Computed values

Zr2CaSrN4 [P4mm, tetragonal] by DFT-PBEsol -> volume 16 Å³/atom
MgK2H3F [Immm, orthorhombic], +2% (001) biaxial strain by HSE06+BSE -> binding energy of the lowest direct exciton 0.880 eV, energy of the lowest bright exciton 4.095 eV, refractive index at 589 nm with excitons 1.876
YSrSi4 [I-4m2, tetragonal] by r²SCAN+SOC -> calculated band gap 0.0 eV
B1 AlN by AFQMC -> bulk modulus 276 GPa [measured: bulk modulus = 221 GPa (rock-salt, high-pressure phase, zero-pressure value, energy-dispersive XRD)]
ZnHg5S5Te [Cm, monoclinic] by DFT-HSE06 -> calculated band gap 0.7 eV
AlZr2 [I4/mcm, tetragonal], uniaxial strain ∥ [100]: +3% by DFT-HSE06 -> calculated band gap 0.0 eV [measured: unstrained AlZr2 (phase not stated): band gap = 0 eV (metallic, no gap)]
Cu2GeS2Se [Imm2, orthorhombic], -0.5% (001) biaxial strain by DFT-PBEsol (remark: without LO-TO splitting) -> highest zone-center phonon 380 cm-1
TiMoCN [R3m, rhombohedral], P = 7.5 GPa by DFT-PBEsol -> volume 10 Å³/atom
Ti3C2Si [P63/mmc, hexagonal] by DFT-r2SCAN -> density of states within about 0.4 eV of the Fermi level 0.300 states/eV per atom
AlAg4 [Immm, orthorhombic] by HSE12s -> density of states within about 0.2 eV of the Fermi level 0.210 states/eV per atom
GaNb [Cmcm, orthorhombic] by HSE12 -> lowest optical phonon at the zone centre (negative if imaginary) 89.15 cm⁻¹
Cs4Sr4P2BiAs [I4mm] by LDA+SOC (remark: doubtful: it includes the strain energy of another functional's geometry) -> formation energy -0.8 eV/atom
NaZnSb [F-43m] by MACE-MPA-0 (machine-learned potential) -> formation energy -0.2 eV/atom
Co3Fe2Mn [P4/mmm, tetragonal], -1.2% (110) biaxial strain by TM -> density of states within about 0.2 eV of the Fermi level 0.301 states/eV per atom, spin polarisation near the Fermi level 35.25 %, largest spin moment on one atom 3.174 μB
RuV2Ta [F-43m, cubic] by DFT-r2SCAN -> resistivity at 300 K 10 μΩ cm
GaCa3O [Pm-3m, cubic], +1.6% (001) biaxial strain by HSEsol (remark: doubtful) -> lowest optical phonon at the zone centre (negative if imaginary) 108.0 cm⁻¹
InSrClBr2 [P21/m, monoclinic], +2.4% (001) biaxial strain by MACE-MPA-0 (machine-learned potential) -> energy relative to the unstrained cell 2.818 meV/atom, mean in-plane stress, positive in tension 0.489 GPa
Cd2CaRb2Te4 [C2/m, monoclinic] by MACE-MPA-0 (machine-learned potential) -> bulk modulus 16 GPa
zinc-blende InSb [F-43m, cubic], +3% (001) biaxial strain, out-of-plane dimension fixed by DFT-PBEsol -> energy relative to the unstrained cell 16.95 meV/atom, mean in-plane stress, positive in tension 2.454 GPa
In2BNP2 [Cm, monoclinic], lattice fixed to that of Ga2BNP2 by DFT-HSE06 (remark: doubtful) -> calculated band gap 0.4 eV
CuK2RbSe2 [I4/mmm, tetragonal] by HSE06+BSE -> median energy of the optical transitions 4.876 eV
CdCu2GeTe4 [I-42m, tetragonal], uniaxial strain ∥ [001]: -0.8% by AM05 -> volume 28 Å³/atom
ZnBeTe2 [Pmn21, orthorhombic] by DFT-PBEsol -> lowest optical phonon at the zone centre (negative if imaginary) 50.78 cm⁻¹, mean electronic relative permittivity 8.272, mean lattice thermal conductivity at 300 K 17.81 W/(m K), mean lattice thermal conductivity at 300 K with a single isotope of each element 18.94 W/(m K), long-wavelength refractive index (mean over directions) 2.876
Be4ZrTi [Immm] by DFT-HSE06 -> formation energy -0.2 eV/atom